According to LAK on r2SCAN geometries, an O atom (bonded to 1 In and 2 Zn; to 2 In and 2 Zn without the defect; 2.52 Å from the defect) at an O vacancy holding one H (charge -1; as H on metal; the missing O was bonded to 1 In, 1 Ga and 2 Zn; nearest metals Ga at 1.9 Å, In at 2.2 Å, Zn at 2.2 Å, Zn at 2.7 Å and Zn at 3.6 Å) in amorphous InGaZnO4 cooled from the melt at 270 K/ps (remark: such values missed their lab check; a learned potential made the glass; it may ionize in a larger cell; metals trap two of the electrons, and in HSE06 such forms are almost never as stable as charge +1) has a NQCC C_Q for ¹⁷O of 3.59 MHz.